DFT results

θ-Al2O3, helium interstitial migration, q = 0 / CCSD(T) embedded in RPA+ (remark: this method missed its lab check) / [0 1 0] migration barrier: 0.88 eV
Cu2ZrBr6 in R-3 / r2SCAN+rVV10 / E_exfol: 16.0 meV/Å^2 / E_exf: 69 meV/atom / ionisation energy of the monolayer: 5.88 eV / monolayer electron affinity: 4.41 eV